DFT results

Q: What does SevenNet-l3i5 (machine-learned potential) give for a Ti$_\text{In}^{0}$ center in In$_2$TiHf$_9$ (space group P4/mmm, tetragonal) (24-atom cell, chemical potentials of the pure elements)?
A: The ΔE$_f$ is 0.65 eV.

Task: estimate the HSE result for a neutral Sr-on-Ca antisite (site 3 of 3) in SrCa3Ag4 (space group Pmm2) (32-atom cell, from the pure elements) (remark: doubtful: it includes the strain energy of another functional's geometry).
Answer: ΔE$_f$ 0.14 eV